r²SCAN gives the tantalum boride TaB6 (P3m1) a net magnetic moment μ of 0.0 μB per atom. optB86b-vdW predicts that SiSe (R3m) has a net magnetic moment μ of 0.0 μB per atom. r²SCAN gives Sr2Ga2Te5 (Cc) a net magnetic moment μ of 0.0 μB per atom. r2SCAN+rVV10 predicts that the tungsten rhodium phosphide W3RhP2 (Imm2) has a net magnetic moment μ of 0.0 μB per atom. r²SCAN predicts that Sr2GeO3 (P3) has a net magnetic moment μ of 0.0 μB per atom. r²SCAN predicts that Mg2VO4 (P21/m) (remark: the magnetic order is undecided) has a net magnetic moment μ of 0.1 μB per atom. r2SCAN+rVV10 gives the scandium sulfide Sc2S3 (R-3m) a net magnetic moment μ of 0.0 μB per atom. r2SCAN+rVV10 predicts that the lutetium gallium oxide LuGa3O6 (Pna2_1) has a net magnetic moment μ of 0.0 μB per atom. r²SCAN predicts that the manganese cobalt nickel germanide MnCoNi2Ge2 (P-3m1) has a net magnetic moment μ of 0.0 μB per atom. r²SCAN predicts that Bi4TeS5 (P2_1/m) has a net magnetic moment μ of 0.0 μB per atom. r²SCAN gives Ta2Mn3Fe intermetallic (Amm2) a net magnetic moment μ of 0.3 μB per atom. r2SCAN+rVV10 gives the magnesium mercury telluride MgHg7Te8 (F-43m) a net magnetic moment μ of 0.0 μB per atom.